First-principles data

| crystal | symmetry | theory | mass per unit volume [g/cm³] | formation energy with respect to competing phases [meV/atom] | E_coh per atom [eV per atom] |
|---|---|---|---|---|---|
| tetragonal Cs2BaSn2O6 | #139 | r2SCAN | 5.86 | 166 | 4.36 |